Simulation summary

## MgHg2ZnS4 (R3m)
HISS results
CBM effective mass: 0.17 m_e

## HfAg<sub>2</sub> (No. 129)
PBEsol+SOC results
remark: doubtful
N(E) within ~0.2 eV of E<sub>F</sub>: 0.268 states/eV per atom

## ordered Cs<sub>0.5</sub>K<sub>0.5</sub>Br (No. 166), at 1 GPa
BLYP+D3 results
lowest ω<sub>opt</sub>(Γ) (< 0 if imaginary): 60.31 1/cm

## Mo<sub>5</sub>WH<sub>6</sub> (No. 189)
MACE-MPA-0 (machine-learned potential) results
G<sub>Hill</sub>: 117.8 GPa
polycrystalline Young's modulus (Hill): 313.8 GPa
Γ-point frequency of the computational cell's topmost phonon branch: 1094 1/cm
excess enthalpy over a mechanical mixture of P63/mmc WH and P63/mmc MoH: 5.359 meV/atom
polycrystalline Poisson's ratio ν (Hill average): 0.332
polycrystalline longitudinal sound velocity: 6.645 km s⁻¹

## LaYO<sub>4</sub> (No. 1)
MS0 results
calculated electronic band gap: 2.86 eV

## Mo<sub>4</sub>IrPt<sub>3</sub> (No. 38)
DFT (LDA) results
remark: doubtful: it includes the strain energy of another functional's geometry
heat of formation: -0.36 eV per atom

## PdNiSi4 (R-3m)
OFR2 results
average volume per atom: 14.5 Å3/atom

## ordered Mg<sub>0.4</sub>Zn<sub>0.6</sub>O (No. 119), -2% biaxial strain in the (001) plane
DFT-r2SCAN results
calculated electronic band gap: 1.87 eV
experiment: Mg0.4Zn0.6O (alloy, wurtzite, P63mc): optical gap = 4.35 eV (film, 298 K, approximate, excitonic absorption edge, barrier layers, optical transmittance)

## YNbP<sub>2</sub> (No. 166)
DFT (LDA) results
average volume per atom: 17.9 Å3/atom

## Nb<sub>5</sub>WSn<sub>2</sub> (No. 115)
TM results
calculated electronic band gap: 0.00 eV

## NbVRh<sub>2</sub>Pt<sub>2</sub>Zn<sub>2</sub> (No. 21)
SOGGA results
N(E) within ~0.4 eV of E<sub>F</sub>: 0.596 states/eV per atom
spin polarization around the Fermi energy: 23.62 %
highest spin magnetic moment among all atomic sites: 0.469 μ_B

## SrBi2Sc2O7 (R32)
DFT-PBEsol results
remark: doubtful: two programs disagree under PBEsol
hole effective mass m<sub>h</sub>* harmonically averaged over directions: 6.432 m_e